Q: What does r²SCAN with HSE06 band edges give for W on In's site in InAl3P4 (space group P-43m) (an ordered alloy)?
A: The zero phonon line (hole capture at charge 0) is 1.63 eV, the relaxation energy (hole capture at charge 0) is 0.10 eV and the emission width at 300 K (hole capture at charge 0) is 0.17 eV.

Task: estimate the HSE06 result for As_Zn in MgZn₃Se₄ (space group P4̄3m) (ordered alloy).
Answer: zero phonon line (hole capture at charge 0) 1.78 eV, relaxation energy (hole capture at charge 0) 0.99 eV, mean phonon energy (hole capture at charge 0) 16 meV, lower bound on the Huang Rhys factor (hole capture at charge 0) 62.2, classical barrier to nonradiative capture (hole capture at charge 0) 0.16 eV and emission peak if radiative (hole capture at charge 0) 0.80 eV